IrPt₅ intermetallic [Cmmm] by DFT (r2SCAN) → interband contribution to ε_2 at 0.5 eV 190, interband contribution to ε_2 at 0.75 eV 82, interband contribution to ε_2 at 1 eV 56, interband contribution to ε_2 at 1.25 eV 40, interband contribution to ε_2 at 1.5 eV 32, interband contribution to ε_2 at 2 eV 23
cesium actinium uranium sulfide Cs₂AcUS₄ [P2/m] by r2SCAN+rVV10 → V/N 33 Å³ per atom
sodium manganese vanadium chloride NaMnVCl₆ [P3̄1c] by r2SCAN+U → local magnetic moment on Mn 4.50 Bohr magnetons, local magnetic moment on V 1.77 Bohr magnetons
barium calcium bismuth oxide Ba₂CaBiO₆ [Fm3̄m] by DFT (r2SCAN) → 2p orbital population per O atom (occupied states) 5.1, E_F-referenced center of mass of the occupied O 2p partial DOS -1.36 eV
Cs₂LiFe(CN)₆ [Fm3̄m] by DFT (r2SCAN) → effective mass of electrons 3.40 m_0
CrPSe₃S [C2/m] by r2SCAN+rVV10 → 3d orbital population per Cr atom (occupied states) 4.7, occupied Cr 3d band centre relative to the VBM -2.26 eV, 3p orbital population per P atom (occupied states) 2.9, 4p orbital population per Se atom (occupied states) 4.4, occupied Se 4p band centre relative to the VBM -2.88 eV, 3p orbital population per S atom (occupied states) 4.6
Li₂Sr₂AsP [P6̄m2] by DFT (r2SCAN) → calculated E_g 1.7 eV
Ag₈In₂Sn intermetallic [C2/m] by DFT (r2SCAN) → principal EFG component V_zz at the In site -1.65 ×10²¹ V/m², electric field gradient asymmetry η at the indium nucleus 0.17, size of the In NMR quadrupolar coupling C_Q 30.8 MHz, highest In NQR frequency 5.12 MHz